DFT results

formula; system; method; remark; result
amorphous InGaZnO4; "Zn atom (bonded to 4 O; 3.41 Å from the defect) at interstitial H (charge -1; as a hydroxyl; nearest metals Ga at 2.2 Å, Zn at 2.3 Å, Ga at 2.7 Å, Ga at 2.7 Å and In at 3.0 Å)"; LAK on r²SCAN geometries; "such values missed their lab check; a learned potential made the glass; metals trap two of the electrons, and in HSE06 such forms are almost never as stable as charge +1; the sign means little, as η is near 1"; quadrupole coupling C_Q of ⁶⁷Zn -25.0 MHz
In-Zn-O in the amorphous phase (In:Zn at. ratio 1:1); Zn atom (bonded to 4 O at 1.93 to 2.10 Å), defect-free, quenched sample 1; HSE06 on r²SCAN geometries; "such values missed their lab check; a learned potential made the glass"; quadrupole coupling C_Q of ⁶⁷Zn 25.4 MHz
amorphous In-Ga-Zn oxide (In:Ga:Zn = 1:1:4); Zn atom (bonded to 4 O at 1.88 to 2.08 Å), defect-free, quenched sample 3; r²SCAN; "such values missed their lab check; a learned potential made the glass"; "quadrupole coupling C_Q of ⁶⁷Zn -24.5 MHz; field-gradient asymmetry η 0.65"
Ga-Zn-O in the amorphous phase (Ga:Zn at. ratio 1:2); Zn atom (bonded to 4 O at 1.90 to 2.25 Å), defect-free, quenched sample 2; LAK on r²SCAN geometries; "such values missed their lab check; a learned potential made the glass"; quadrupole coupling C_Q of ⁶⁷Zn -26.4 MHz
amorphous In-Ga-Zn oxide (In:Ga:Zn = 4:2:3); Zn atom (bonded to 4 O at 1.86 to 2.05 Å), defect-free, quenched sample 4; r²SCAN with semicore states; "such values missed their lab check; a learned potential made the glass"; quadrupole coupling C_Q of ⁶⁷Zn -24.3 MHz
amorphous indium gallium zinc oxide with an atomic ratio of In:Ga:Zn = 1:1:2; "Zn atom (bonded to 3 O; to 4 O without the defect; 3.17 Å from the defect) at interstitial H (charge -1; as a hydroxyl; nearest metals Zn at 2.5 Å, Zn at 2.5 Å, Zn at 2.6 Å, Ga at 2.7 Å and In at 2.8 Å)"; HSE06 on r²SCAN geometries; "such values missed their lab check; a learned potential made the glass; metals trap two of the electrons, and in HSE06 such forms are almost never as stable as charge +1; includes a lasting rearrangement of the glass"; quadrupole coupling C_Q of ⁶⁷Zn -19.7 MHz
amorphous indium gallium zinc oxide with an atomic ratio of In:Ga:Zn = 5:1:3; Zn atom (bonded to 5 O at 1.93 to 2.35 Å), defect-free, quenched sample 1; LAK on r²SCAN geometries; "such values missed their lab check; a learned potential made the glass"; quadrupole coupling C_Q of ⁶⁷Zn -27.9 MHz
Ga-Zn-O in the amorphous phase (Ga:Zn at. ratio 1:1); "Zn atom (bonded to 4 O and 1 H; to 4 O without the defect; 1.88 Å from the defect) at interstitial H (charge -1; as H on metal; nearest metals Zn at 1.7 Å, Zn at 1.9 Å, Zn at 2.3 Å, Zn at 2.8 Å and Zn at 3.0 Å)"; HSE06 on r²SCAN geometries; "such values missed their lab check; a learned potential made the glass; usually not the lowest form at this charge; includes a lasting rearrangement of the glass"; quadrupole coupling C_Q of ⁶⁷Zn -14.4 MHz
amorphous indium gallium zinc oxide with an atomic ratio of In:Ga:Zn = 2:2:1; "Zn atom (bonded to 4 O; 2.84 Å from the defect) at interstitial H (charge +1; as a hydroxyl; nearest metals Ga at 2.5 Å, In at 2.7 Å, Ga at 2.8 Å, Zn at 2.8 Å and In at 2.9 Å)"; r²SCAN; "such values missed their lab check; a learned potential made the glass"; "quadrupole coupling C_Q of ⁶⁷Zn 13.4 MHz; field-gradient asymmetry η 0.56"
Ga-Zn-O in the amorphous phase (Ga:Zn at. ratio 2:1); "Zn atom (with a share of the trapped electrons; neighbours O at 1.94 and 2.04 Å; nearest metal Zn at 2.33 Å; 2.61 Å from the defect) at interstitial H (charge -1; as a hydroxyl; nearest metals Zn at 2.4 Å, Zn at 2.5 Å, Zn at 2.6 Å, Zn at 2.8 Å and Ga at 2.8 Å)"; LAK on r²SCAN geometries; "such values missed their lab check; a learned potential made the glass; metals trap two of the electrons, and in HSE06 such forms are almost never as stable as charge +1; includes a lasting rearrangement of the glass"; "quadrupole coupling C_Q of ⁶⁷Zn 42.8 MHz; field-gradient asymmetry η 0.56"
In-Zn-O in the amorphous phase (In:Zn at. ratio 1:5); "Zn atom (bonded to 3 O; to 4 O without the defect; 3.06 Å from the defect) at an O vacancy holding one H (charge -1; as H on metal; the missing O was bonded to 1 In and 3 Zn; nearest metals Zn at 1.8 Å, Zn at 2.2 Å, In at 2.3 Å, Zn at 2.5 Å and Zn at 3.1 Å)"; HSE06 on r²SCAN geometries; "such values missed their lab check; a learned potential made the glass; it may ionize in a larger cell; metals trap two of the electrons, and in HSE06 such forms are almost never as stable as charge +1"; quadrupole coupling C_Q of ⁶⁷Zn 44.2 MHz
In-Zn-O in the amorphous phase (In:Zn at. ratio 1:2); "Zn atom (bonded to 4 O; 2.32 Å from the defect) at interstitial H (charge +1; as a hydroxyl; nearest metals Zn at 2.3 Å, Zn at 2.4 Å, In at 2.4 Å, Zn at 2.4 Å and In at 2.8 Å)"; r²SCAN; "such values missed their lab check; a learned potential made the glass; the sign means little, as η is near 1"; "quadrupole coupling C_Q of ⁶⁷Zn 10.2 MHz; field-gradient asymmetry η 0.99"
Ga-Zn-O in the amorphous phase (Ga:Zn at. ratio 1:5); Zn atom (bonded to 4 O at 1.93 to 2.11 Å) (the higher in coupling of 2 such), defect-free, quenched sample 1; HSE06 on r²SCAN geometries; "such values missed their lab check; a learned potential made the glass"; quadrupole coupling C_Q of ⁶⁷Zn 29.9 MHz
amorphous indium gallium zinc oxide with an atomic ratio of In:Ga:Zn = 1:3:6; "Zn atom (bonded to 4 O; to 5 O without the defect; 2.38 Å from the defect) at an O vacancy holding two H (charge +2; as one H on metal and a hydroxyl; the missing O was bonded to 1 Ga and 3 Zn; nearest metals Ga at 1.7 Å, Zn at 2.0 Å, Zn at 2.1 Å, Zn at 2.4 Å and Ga at 3.3 Å)"; HSE06 on r²SCAN geometries; "such values missed their lab check; a learned potential made the glass; includes a lasting rearrangement of the glass"; quadrupole coupling C_Q of ⁶⁷Zn -15.7 MHz
In-Zn-O in the amorphous phase (In:Zn at. ratio 1:3); "Zn atom (neighbours O at 1.91, 1.93, 1.95 and 1.97 Å; nearest metal Zn at 2.78 Å; 2.51 Å from the defect) at interstitial H (charge +1; as a hydroxyl; nearest metals Zn at 2.4 Å, Zn at 2.5 Å, Zn at 2.5 Å, Zn at 2.5 Å and In at 2.6 Å)"; LAK on r²SCAN geometries; "such values missed their lab check; a learned potential made the glass"; "quadrupole coupling C_Q of ⁶⁷Zn 12.8 MHz; field-gradient asymmetry η 0.53"
amorphous indium gallium zinc oxide with an atomic ratio of In:Ga:Zn = 3:1:1; Zn atom (bonded to 4 O at 1.91 to 2.12 Å), defect-free, quenched sample 4; LAK on r²SCAN geometries; "such values missed their lab check; a learned potential made the glass"; quadrupole coupling C_Q of ⁶⁷Zn 25.4 MHz